CoIn₄La [Pmma] was studied in r²SCAN, where its volume equals 22.8 Å3/atom.

Within r²SCAN+rVV10, In₂Te₅ [C2/m] is found to have a stiffness matrix element C46 of -3.2 GPa.

AuC₂Hf₄Si [P-6m2] was studied in r²SCAN, where its electronic density of states at the Fermi level N(EF) equals 0.42 per eV per atom.

AgBaBi₂In [I-4m2] was studied in HSE06, where its calculated band gap with SOC equals 0.00 eV.

BaCl₈Ga₂U [Pmmm] was studied in r²SCAN+rVV10, where its effective mass of electrons equals 18.00 m₀.

Within r²SCAN, K₂SnTe₃ [Cmce] is found to have a r2SCAN band gap before spin-orbit correction of 1.23 eV.

CEu₂GeO₇ [P-1] was studied in r²SCAN, where its Vzz at the Ge nucleus equals 5.83 ×10²¹ V/m², its Ge quadrupolar asymmetry parameter ηQ equals 0.40, its unsigned quadrupole coupling constant (QCC) of Ge equals 27.6 MHz, its highest nuclear quadrupole resonance frequency of germanium equals 4.55 MHz, its Vzz at the C nucleus equals 3.02 ×10²¹ V/m² and its C quadrupolar asymmetry parameter ηQ equals 0.11.

BaIn₂Se₄ [Cccm] was studied in r²SCAN+rVV10, where its electron DOS effective mass equals 0.51 m₀, its electron effective density of states (Nc) at 300 K equals 9.1e+18 cm⁻³, its energy separation between the two lowest conduction bands equals 0.61 eV, its hole effective mass equals 1.2 m₀, its hole DOS mass mdh equals 2.5 m₀ and its effective DOS Nv (T = 300 K) equals 1e+20 cm⁻³.

Within r²SCAN + spin-orbit coupling, Ba₂BrO₃Y [P4/nmm] is found to have a valence-band spin-splitting energy of 0.00 meV, a spin-splitting parameter α of the valence band of 0.00 eV Å, a conduction-band spin splitting Δc of 0.00 meV and a CB spin-splitting coefficient α of 0.00 eV Å.

Cl₆InNaTl [P-31c] was studied in r²SCAN+rVV10, where its Vzz at the In nucleus equals -0.052 ×10²¹ V/m², its In quadrupolar asymmetry parameter ηQ equals 0.00, its unsigned quadrupole coupling constant (QCC) of In equals 0.962 MHz, its highest nuclear quadrupole resonance frequency of indium equals 0.160 MHz, its Vzz at the Cl nucleus equals -11.3 ×10²¹ V/m² and its Cl quadrupolar asymmetry parameter ηQ equals 0.60.

WNiP8 [P-31c] was studied in r²SCAN, where its density of states at the Fermi level with spin-orbit coupling equals 0.17 per eV per atom and its E_coh (SOC) equals 4.18 eV/atom.

Pr₂Rb₂Se₆U [C2/m] was studied in r²SCAN+rVV10 (remark: 4f levels left out), where its calculated lowest direct bandgap equals 0.95 eV and its calculated band gap with SOC equals 0.85 eV.

Within r²SCAN, Ba₂GaInO₅ [Imma] is found to have a r2SCAN band gap before spin-orbit correction of 2.11 eV.

Within r²SCAN, Ga₂La₂Pt [C2/m] is found to have a dip position in the reflection spectrum of 390 nm and a dip reflectance of 35 %.

Cr₃Mn₃S₈ [R-3m] was studied in r²SCAN, where its volume equals 18.5 Å3/atom.

Within r²SCAN, Al₃Mo₁₂Si [Pmmm] is found to have a L* of 81, a CIELAB red-green coordinate a* of -1, a b* of 2 and a chroma C* of 3.